| Crystal | System | Theory | Remark | Ground-state intrinsic atomic orbital (IAO) charge on the carbon atom [e] |
|---|---|---|---|---|
| SiO2 on the polar faces of 4H-SiC | C atom (bonded to 4 Si at 1.86 to 1.92 Å; 3.1 Å from the defect's centre; 6.4 Å into the 4H-SiC from the interface at the Si face (0001) of 4H-SiC) at Si on C's site (charge +1; spin moment 1 μB; 6.4 Å into the 4H-SiC from the interface at the Si face (0001) of 4H-SiC) in a stack | DFT-HSE06 | one small model of the interface; not converged with the cell's size | -1.01 |